With PBEsol, we obtain for In3Al2GaN6 (space group P31m) a cell parameter a of 5.755 Å and a unit cell dimension c of 5.465 Å.